Simulation summary

1. CaNbGe3 (P63/mmc, hexagonal): r2SCAN resistivity times mean free path along worst axis 31.2 ×10⁻¹⁶ Ω m²
2. ordered Ba0.5Ca0.5Sn3 (P-6m2, hexagonal): r2SCAN interband ε2 (0.5 eV) 70, interband ε2 (0.75 eV) 46, interband ε2 (1 eV) 29, interband ε2 (1.25 eV) 19, interband ε2 (1.5 eV) 23, interband ε2 (2 eV) 25